DFT results

formula & symmetry & system & method & remark & result \\
\hline
Ru & P6$_3$/mmc & decohesion at a (0001) layer of aluminum atoms substituting for ruthenium, Γ_Al = 5.26 nm⁻² (1 per 3 primitive 2D cells), cell charge q = 0, cleaved between atomic planes spaced by 2.13 Å & r²SCAN & not checked against measurements & relaxed work of separation (both faces together) 4.85 J/m² \\
InP & F$\bar{4}$3m & brittle cleavage parallel to the (100) crystallographic plane, split across an interplanar gap of 1.48 Å, exposing phosphorus on one face and indium on the opposite face & PBEsol on rescaled r2SCAN geometries & not checked against measurements; may be of another magnetic state; the clean faces are a reconstruction, which may need heat to form; may depend on the slab's thickness & relaxed work of separation (both faces together, in the 1×1 cell) 2.68 J/m² \\
SiC & F$\bar{4}$3m & brittle cleavage parallel to the (100) crystallographic plane, d = 1.09 Å between the separated layers, Si outer layer on one surface and C on the opposite one, reconstructed over a 4.35 × 4.35 Å lateral cell & r2SCAN+rVV10 on r2SCAN geometries & not checked against measurements; may depend on the slab's thickness & relaxed work of separation (both faces together, for the lowest structure found in r2SCAN) 7.43 J/m² \\
Rh & Fm$\bar{3}$m & decohesion at a (111) layer of lanthanum atoms substituting for rhodium, Γ_La = 4.0 nm⁻² (1 per 4 primitive 2D cells), cell charge q = 0, cleaved between atomic planes spaced by 2.19 Å & RPBE on rescaled r2SCAN geometries & not checked against measurements; may be of another magnetic state & relaxed work of separation (both faces together) 1.99 J/m² \\